Q: What does r²SCAN give for a germanium-for-silver substitution (Ge_Ag) in orthorhombic Ag2O3 (silver(III) oxide) (Fdd2) (1 in 12)?
A: The a is 10.51 angstrom, the length of lattice vector b is 13.03 angstrom, the c-axis lattice parameter is 3.604 angstrom, the doped-site bond distance d_avg, averaged over the 4 nearest neighbours is 1.860 angstrom and the relative change in mean atomic volume is -1.354 %.